DFT results

Ru(0001) surface step (CH3)3CNH2(a) → CH3C(CH2)(CH3)NH2(a) + H(a) (1.9 MeCp/nm² preadsorbed), 1.59 nm² cell / harmonic transition-state theory on optB88-vdW//rev-vdW-DF2 (remark: the same calculation in rev-vdW-DF2 missed its lab check on clean surfaces' barriers; may be too fast, as any rise to the separated fragments isn't counted) / decadic logarithm of the forward rate coefficient in s⁻¹ at 200 °C: 5.0 / decadic logarithm of the forward rate coefficient in s⁻¹ at 300 °C: 6.3 / decadic logarithm of the forward rate coefficient in s⁻¹ at 400 °C: 7.2
the reaction IrCp(CO)* → Ir(CO)* + (Cp)* on Ir(211) / harmonic transition-state theory on r2SCAN+rVV10//rev-vdW-DF2 (remark: the same calculation in rev-vdW-DF2 missed its lab check on barriers; an adsorbate's ring lies on the surface, and has nearly left its metal; the barrier may be far too high, as the top wasn't joined to the reactant; no saddle, as the path falls straight to the products) / decadic logarithm of the forward rate coefficient in s⁻¹ at 200 °C: 9.3 / decadic logarithm of the forward rate coefficient in s⁻¹ at 300 °C: 10.0 / decadic logarithm of the forward rate coefficient in s⁻¹ at 400 °C: 10.4
CCCHC(O)CO* → CCCHCO* + CO* on Rh(100) / harmonic transition-state theory on RPBE//rev-vdW-DF2 / decadic logarithm of the forward rate coefficient in s⁻¹ at 200 °C: 11.2 / decadic logarithm of the forward rate coefficient in s⁻¹ at 300 °C: 11.6 / decadic logarithm of the forward rate coefficient in s⁻¹ at 400 °C: 11.9 / 300 °C reverse rate constant per site at unit coverages, log10(k/s⁻¹): 0.4
reaction MoCp(CO)2(NO)* → Mo(CO)2(NO)* + (Cp)* on Mo(321) precovered with 10.8 NH per nm², 1.67 nm² cell / harmonic transition-state theory on RPBE//rev-vdW-DF2 (remark: the surface itself rearranges; an adsorbed state may be short-lived; it may split as it lands; the barrier may be far too high, as the path may not begin at the reactant's lowest pose; only an estimate, as no saddle converged; may be too fast, as any rise to the separated fragments isn't counted) / decadic logarithm of the forward rate coefficient in s⁻¹ at 200 °C: -17.8 / decadic logarithm of the forward rate coefficient in s⁻¹ at 300 °C: -12.5 / decadic logarithm of the forward rate coefficient in s⁻¹ at 400 °C: -8.8